crystal	symmetry	case	theory	remark	result
Pd<sub>2</sub>Se<sub>3</sub>(010)	Pbcn	9.8 Å film	HSE06 hybrid DFT	doubtful: it includes the strain energy of another functional's geometry	surface formation energy 0.5 J/m2
orthorhombic Zn3SSeTe	Imm2	-	PET-OMat-S (machine-learned potential)	-	frequency of the lowest Γ-point optical mode (negative values denote imaginary frequencies) 54.02 1/cm
Sr<sub>2</sub>Pd<sub>4</sub>CuGa<sub>3</sub>	P-4m2	Zn<sub>Pd</sub> defect (site 1 of 3), 6.25% Zn	r2SCAN meta-GGA	-	density of states N(E) averaged over approximately E<sub>F</sub> ± 0.4 eV 0.450 states/eV per atom
PbSn<sub>4</sub>SeTe<sub>4</sub>	I4/mmm	-	DFT (PBEsol)	-	ΔE<sub>f</sub> -0.3 eV per atom
Ca<sub>2</sub>SiO<sub>4</sub> (dicalcium silicate)	C2/c	(001)-oriented surface, 11.9 Å film	r2SCAN meta-GGA	-	surface formation energy 0.8 J/m2
Rb<sub>2</sub>CaZn<sub>2</sub>Se<sub>4</sub>	C2/m	V<sub>Ca</sub><sup>0</sup> defect, 36-atom cell, from the pure elements	HSE06 hybrid DFT	doubtful: it includes the strain energy of another functional's geometry	formation energy 6.8 eV
Y2SiS	I41/amd	neutral S vacancy, 32-atom cell	r2SCAN+SOC	-	density of states N(E) averaged over approximately E<sub>F</sub> ± 0.4 eV 0.270 states/eV per atom
Ti<sub>2</sub>Ir<sub>2</sub>Sn	P4/mbm	-	PBEsol+DMFT	-	largest long-lived d-shell local moment in the paramagnetic state 0.104 μ_B; largest unscreened (instantaneous) d-shell local moment 1.568 μ_B
Pb2CdSnTe4	R3m	(11-20) surface, 8.9 Å film	r2SCAN meta-GGA	-	VBM depth below vacuum 4.8 eV
Zr5Sb3Se	P63/mcm	-	vdW-DF-cx	-	density of states N(E) averaged over approximately E<sub>F</sub> ± 0.4 eV 0.605 states/eV per atom
CeIrSn	P-62m	-	DFT (PBEsol)	-	density of states N(E) averaged over approximately E<sub>F</sub> ± 0.4 eV 3.132 states/eV per atom; spin polarization P close to the Fermi level 7.89 %; maximum spin magnetic moment on a single atom 0.086 μ_B
Zr<sub>2</sub>Ta<sub>2</sub>WC<sub>5</sub>	Cm	V<sub>Zr</sub><sup>0</sup> defect (site 2 of 2), 30-atom cell, from the pure elements	vdW-DF2	doubtful: it includes the strain energy of another functional's geometry	formation energy 4.2 eV
Mg<sub>5</sub>Sb	Cmmm	-	DFT (PBEsol)	-	atomic volume 22 A^3/atom
Mn<sub>4</sub>Al<sub>3</sub>	-	(001) slab, about 10 Å thick ({100} on the underlying cubic axes)	HISS	-	computed VBM–CBM gap 0.0 eV
IrRh3	I4/mmm	(100) surface, 9.5 Å film	r2SCAN+SOC	-	surface formation energy 2.8 J/m2
Ba<sub>4</sub>IrO<sub>6</sub>	R-3c	Pt<sub>Ir</sub> defect, 1 in 4	r2SCAN meta-GGA	-	ΔE<sub>sub</sub> 0.1 eV